Calculated properties

Formula; Space group; System; Method; Remark; ²⁹Si isotropic hyperfine coupling constant [MHz]; Axial spin-dipolar term b of the ²⁹Si A-tensor (A∥ = a_iso + 2b) [MHz]
β-Si3N4; -; (Hf_Si–Si_N) defect complex, charge 0, spin 1/2, on the N site with 3 Si at a mean 1.74 Å, about C1 symmetry, nucleus: Si with 3 N at 1.71 to 1.88 Å and 1 Si at 2.34 Å, 2.34 Å from the atom with the most spin; PBEsol on HSE06 geometries; the isotropic part lacks core polarization; -17.9; -7.19
α-quartz SiO2; -; (Hf_Si–Hf_Si) defect complex, charge -1, spin 1/2, about C1 symmetry, nucleus: Si with 4 O at 1.58 to 1.63 Å, 5.15 Å from the atom with the most spin; HSE06; the isotropic part lacks core polarization; -11.1; -0.79
diamond cubic Si; Fd-3m; Au on Si's site next to Sn on Si's site, charge 0, spin 1/2, about Cs symmetry, nucleus: Si with 4 Si at 2.36 to 2.37 Å, 3.82 Å from the atom with the most spin, mean of 2 alike; r2SCAN on HSE06 geometries; the isotropic part lacks core polarization; -13.5; -2.60
sinoite (Si2N2O); -; vanadium incorporated on the Si sublattice, charge -1, spin 1, about C1 symmetry, nucleus: Si with 1 O at 1.63 Å and 3 N at 1.67 to 1.74 Å, 3.02 Å from the atom with the most spin; DD-PBE0 on HSE06 geometries; the isotropic part lacks core polarization; -10.9; -0.92
4H-SiC; No. 186; (B_C–Ge_Si) defect complex, 4H polytype, charge 0, spin 1/2, on the hexagonal site of Si and the quasi-cubic site of C, about C1 symmetry, nucleus: Si with 3 C at 1.89 to 1.90 Å and 1 B at 1.91 Å, 1.91 Å from the atom with the most spin, mean of 2 alike; HSE06; the isotropic part lacks core polarization; 20.1; 0.36
zinc-blende GaP; F-43m; Si on Ga's site next to interstitial H, charge +1, spin 1/2, about C3v symmetry, nucleus: Si with 1 H at 1.63 Å and 3 P at 2.24 Å, part of the defect, 3.25 Å from the atom with the most spin; DD-PBE0 on HSE06 geometries; "this charge is never the stable one; the isotropic part lacks core polarization"; -278; -40.5
zircon-type HfSiO4; -; Mn_Hf defect, charge -2, spin 5/2, about D2d symmetry, nucleus: Si with 4 O at 1.60 to 1.64 Å, 3.61 Å from the atom with the most spin, mean of 4 alike; HSE06; the isotropic part lacks core polarization; -2.22; -0.40
alpha-Al2O3; No. 167; (Si_Al–Si_Al) defect complex, charge +1, spin 1/2, about C1 symmetry, nucleus: Si with 3 O at 1.70 to 1.73 Å, part of the defect and with the most spin; HSE06; "this charge is never the stable one; the isotropic part lacks core polarization"; -2387; -49.2
HfO2; Pca21; Si on Hf's site next to Ti on Hf's site, charge +1, spin 1/2, about C1 symmetry, nucleus: Si with 6 O at 1.77 to 1.86 Å, part of the defect, 1.83 Å from the atom with the most spin; DD-PBE0 on HSE06 geometries; "a lower, rearranged state exists; the electron may be partly the host's own; the isotropic part lacks core polarization"; 26.6; -0.37
zinc blende Si0.5Ge0.5; No. 216; Ni_Si defect, an ordered alloy, charge +1, spin 1/2, about C3v symmetry, nucleus: Si with 4 Ge at 2.40 Å, 7.86 Å from the atom with the most spin, mean of 3 alike; r2SCAN on HSE06 geometries; "sensitive to the k-mesh; rough, as it's sensitive to the k-mesh; the isotropic part lacks core polarization"; -4.27; -1.20
monoclinic ZrO2; -; (Si_Zr–v_O) defect complex, charge -1, spin 1/2, on the O site with 3 Zr at a mean 2.09 Å, about C1 symmetry, nucleus: Si with 2 O at 1.69 to 1.72 Å and 1 Zr at 2.77 Å, part of the defect and with the most spin; r2SCAN on HSE06 geometries; the isotropic part lacks core polarization; -726; -60.1